Sc3Al5O12 (Ia-3d) was studied in DD-r2SCANH, where its difference between the lowest direct and fundamental band gaps (E_dir − E_g) in DD-r2SCANH equals 0.03 eV.
Within DFT-r2SCAN, ScRh6Ge4 (P-6m2, hexagonal) is found to have a shear modulus of 75 GPa and a Young's modulus (Y) of 201 GPa.
Within r2SCAN+rVV10, from the Fermi surface, CaTi2O4 (Cmcm, orthorhombic) is found to have an average plasma frequency ω_p of 2.03 eV.
CoMoTeO6 (P2_12_12, orthorhombic) was studied in r2SCAN+U+rVV10, where its incompressibility equals 71 GPa.
KCu2H3P2O8F2 (C2/m, monoclinic) was studied in r2SCAN+U+rVV10 (remark: the magnetic order is undecided), where its maximum magnetic moment on an individual atom equals 0.77 μ_B, its μ_0M_s equals 0.12 T and its ferromagnetic stabilization energy relative to the lowest competing magnetic order equals 0.0 meV per magnetic atom.
Within DD-RSH-CAM with spin-orbit coupling, InSiS3 (R-3, rhombohedral) is found to have a calculated bandgap difference (lowest direct − fundamental, DD-RSH-CAM) of 0.75 eV.
Mg6CdZnO8 (P4/mmm, tetragonal) was studied in DFT-r2SCAN, where its theoretical density equals 4.69 g/cm³, its E_hull (compound itself excluded from the hull) equals 79 meV per atom and its E_coh equals 4.73 eV per atom.
Within G₀W₀@r2SCAN, MoP2 (Cmc2_1, orthorhombic) is found to have an excited-electron lifetime at 2 eV from one-shot GW of 13.5 fs, an electron IMFP at 2 eV (G0W0) of 4.6 nm, an electron IMFP at 5 eV (G0W0) of 1.2 nm, an inelastic lifetime τ of 2 eV holes in the G0W0 approximation of 12.0 fs and a G0W0 hole inelastic mean free path at 2 eV of 3.8 nm.
Within r2SCAN+rVV10, Ag2Al2Te3S (C2, monoclinic) is found to have a highest principal lattice thermal conductivity (LTC) at room temperature from an r2SCAN phonon BTE calculation of 1.06 W/(m K).
Within DFT-r2SCAN, the (11-1) facet of Na5Pd2Tl5 (C2/m, monoclinic) is found to have a surface formation energy of 0.19 J m-2.
Zr12Tl3Sn (Im-3m, cubic) (spin-orbit: if heavy) was studied in the Boltzmann equation for a metal (r2SCAN, scaled by Ziman's formula, with PBEsol's spin-orbit correction), where its phonon-limited resistivity at 77 K from the Ziman formula (r2SCAN, including any spin-orbit correction) equals 7.46 μΩ-cm.
Bi2InTe4 (R-3m, rhombohedral) was studied in r2SCAN+rVV10, for the best-conducting or the mean polarisation, where its photon energy at which the imaginary part of the interband dielectric function reaches 1 (highest-conductivity polarization or polarization average) equals 0.64 eV.
Within DFT-r2SCAN, Sc5TaC4 (C2/m) is found to have a formation energy from the elements of -0.68 eV per atom.
Within G₀W₀@r2SCAN, spinel ZnCo2O4 is found to have a calculated smallest direct gap from G₀W₀, neglecting the electron–hole interaction of 2.51 eV.
Within DFT-r2SCAN, the (21-31) surface of ScHf3Zr2 (P-62m) is found to have a surface formation energy of 1.89 J m-2.
Ba2Si3 (Cmcm, orthorhombic) was studied in DFT-r2SCAN, where its calculated VBM–CBM gap equals 0.00 eV.
Ba2HfTiO6 (P4/mmm, tetragonal) was studied in DFT-r2SCAN, where its incompressibility equals 175 GPa.
Hg2BeTe3 (Cc, monoclinic) (temperature: 300) was studied in r2SCAN+rVV10, where its c-axis phonon thermal conductivity κ_ph at room temperature (Boltzmann transport equation, r²SCAN meta-GGA) equals 0.72 W/(m K).
Within r2SCAN+U+rVV10, Sr2CuO2Br (R-3m, rhombohedral) is found to have a formation energy from the elements of -2.33 eV per atom.
Li2BeSiS4 (I-4, tetragonal) was studied in DFT-HSE06, where its calculated VBM–CBM gap equals 4.19 eV.
Within DFT-r2SCAN, Hf3Zr9O4 (R32, rhombohedral) is found to have a width of the energy window where the principal components of Re ε differ in sign of 0.00 eV, a CIELAB chroma C*_ab of 1, a CIELAB lightness of 77, a colour coordinate a* of 1, a b* component in CIE L*a*b* color space of -1 and a minimum principal-axis plasma energy ħω_p,min of 1.35 eV.
MgNbPd6 (P4/mmm, tetragonal) was studied in DFT-r2SCAN, where its width of the energy window where the principal components of Re ε differ in sign equals 0.07 eV, its CIELAB chroma C*_ab equals 2, its CIELAB lightness equals 83, its colour coordinate a* equals -1, its b* component in CIE L*a*b* color space equals 1 and its minimum principal-axis plasma energy ħω_p,min equals 2.36 eV.
Dy2InGe2 (P4/mbm, tetragonal) was studied in r2SCAN with the coupling to phonons, where its linear specific heat coefficient γ_el (r2SCAN, incl. any SOC correction) equals 8.06 mJ/(mol K²).
Y3CoO6 (Cmc2_1, orthorhombic) was studied in DFT-r2SCAN, where its thermal-conductivity-weighted median phonon mean free path at room temperature from r2SCAN BTE calculations equals 33.6 nm and its four-phonon contribution to the total scattering rate of heat-carrying phonons at room temperature (BTE, r2SCAN) equals 5.5 %.